crystal; space group; theory; result; experiment
RbSb3O4Cl2; Amm2, #38; G₀W₀@r²SCAN (with r²SCAN's spin-orbit coupling added); "calculated direct bandgap E_g,dir (G0W0 with SOC) 3.87 eV; calculated difference between the direct and fundamental band gaps (G0W0+SOC) 0.23 eV"; -
alpha-PbO2-type MgH2; -; r2SCAN; "calculated density 1.48 g/cc; energy relative to the most stable decomposition products -267 meV/atom; cohesive energy E_c 2.39 eV/atom"; "MgH2 (P42/mnm): cohesive energy 2.27 eV per atom; MgH2 (tetragonal, P42/mnm): density 1.45 g/cm³ (298 K)"
LaB6; Pm-3m, #221; PET-MAD, Reuss's bound at 300 K (on a structure that the potential relaxed and DFT didn't); Reuss bulk modulus at 300 K from a machine-learning interatomic potential 131 GPa; bulk modulus 164 GPa (CaB6 type)
SnNb2O6; C2/c; r²SCAN+rVV10 with independent particles and HSE06's gap, at long wavelengths; "independent-particle birefringence Δn in the long-wavelength limit 0.225; independent-particle refractive index in the long-wavelength limit 2.46"; -